{"compound": "β-tellurium(VI) oxide", "system": "point defect Rh_Te, substitution level 1/8", "method": "DFT-PBEsol", "net spin magnetisation per cell [μ_B]": 3, "largest atomic spin magnetic moment [μ_B]": 1.028}
{"compound": "cesium fluoroborate", "space_group": "Pnma, No. 62", "system": "point defect Ra_Cs, substitution level 1/4", "method": "hybrid DFT (HSE06)", "remark": "doubtful", "net spin magnetisation per cell [μ_B]": 0.333, "largest atomic spin magnetic moment [μ_B]": 0.033}
{"compound": "Ba2MnS3", "space_group": "Pnma, No. 62", "system": "neutral point defect V_Ba (10-fold site), cell size N_atoms = 48", "method": "r2SCAN+rVV10", "remark": "not the ground state", "net spin magnetisation per cell [μ_B]": 38, "largest atomic spin magnetic moment [μ_B]": 4.274}
{"compound": "Cd7HgS2Se6", "space_group": "P3m1, No. 156", "system": "neutral point defect V_Cd (site 2 of 3), cell size N_atoms = 32", "method": "WC", "remark": "doubtful: the moment doesn't fit the electron count, so bands are partly filled on this k-mesh", "net spin magnetisation per cell [μ_B]": 0.692, "largest atomic spin magnetic moment [μ_B]": 0.115}
{"compound": "CrCsSe2", "space_group": "R-3m, No. 166", "system": "neutral point defect V_Cs, cell size N_atoms = 52", "method": "r2SCAN+rVV10", "net spin magnetisation per cell [μ_B]": 38, "largest atomic spin magnetic moment [μ_B]": 3.181}
{"compound": "scheelite calcium wolframate", "system": "point defect Hf_Ca, 25% Hf doping", "method": "DFT (r2SCAN)", "remark": "doubtful: the moment doesn't fit the electron count, so bands are partly filled on this k-mesh", "net spin magnetisation per cell [μ_B]": 1.111, "largest atomic spin magnetic moment [μ_B]": 0.492}
{"compound": "Ga3InSeTe3", "space_group": "P3m1, No. 156", "system": "point defect Bi_Se, substitution level 1/4", "method": "PBEsol+D3", "remark": "doubtful", "net spin magnetisation per cell [μ_B]": 0.421, "largest atomic spin magnetic moment [μ_B]": 0.023}
{"compound": "cubic CaSiO3 perovskite", "space_group": "Pm-3m", "system": "Y substituting for Ca, 25% Y", "method": "hybrid DFT (HSE06)", "remark": "doubtful", "net spin magnetisation per cell [μ_B]": 0.250, "largest atomic spin magnetic moment [μ_B]": 0.147}
{"compound": "BaCrS2", "space_group": "P4/nmm, No. 129", "system": "point defect Fe_Cr, substitution level 1/8", "method": "SCAN+rVV10", "net spin magnetisation per cell [μ_B]": 0.000, "largest atomic spin magnetic moment [μ_B]": 3.561}
{"compound": "L12 TiPt3", "space_group": "Pm-3m", "system": "Mn substituting for Pt, 1 in 24", "method": "hybrid DFT (HSE06)", "remark": "doubtful", "net spin magnetisation per cell [μ_B]": 2.336}
{"compound": "L10 CoPt", "space_group": "P4/mmm, No. 123", "system": "point defect As_Co, substitution level 1/16", "method": "DFT (r2SCAN)", "remark": "doubtful", "net spin magnetisation per cell [μ_B]": 36.74}
{"compound": "Fe3MnNiPd", "space_group": "Pm, No. 6", "system": "point defect Au_Pd, substitution level 1/6", "method": "hybrid DFT (HSE06)", "remark": "doubtful: a reported test of magnetic order or of stability may not show what is said of it", "net spin magnetisation per cell [μ_B]": 86.63, "largest atomic spin magnetic moment [μ_B]": 3.936}
{"compound": "CdHg3Se4", "space_group": "Pmn21", "system": "P substituting for Se (site 1 of 3), 1 in 16", "method": "vdW-DF2", "remark": "doubtful", "net spin magnetisation per cell [μ_B]": 0.451, "largest atomic spin magnetic moment [μ_B]": 0.040}
{"compound": "LaCuS2", "space_group": "P21/c", "system": "As substituting for S (3-fold site), 1 in 16", "method": "DFT (r2SCAN)", "net spin magnetisation per cell [μ_B]": 0.991, "largest atomic spin magnetic moment [μ_B]": 0.213}
{"compound": "Au3C6KN6Ni", "space_group": "P312, No. 149", "system": "point defect Ge_C, substitution level 1/12", "method": "optPBE-vdW", "net spin magnetisation per cell [μ_B]": 4.001, "largest atomic spin magnetic moment [μ_B]": 1.597}
{"compound": "wurtzite-derived N3PZn2", "system": "point defect Se_N (next to 1 P), substitution level 1/18", "method": "DFT (r2SCAN)", "net spin magnetisation per cell [μ_B]": 1, "largest atomic spin magnetic moment [μ_B]": 0.123}